formula & space group & case & method & remark & ²⁹Si Fermi contact term [MHz] & b(²⁹Si) (A∥ = a + 2b) [MHz] \\
\hline
diamond cubic Si & Fd-3m & interstitial C, charge +1, spin 1/2, about C2v symmetry, nucleus: Si with 1 C at 1.77 Å and 2 Si at 2.29 Å, 1.77 Å from the atom with the most spin & HSE06 & the isotropic part lacks core polarization & 40.4 & 0.21 \\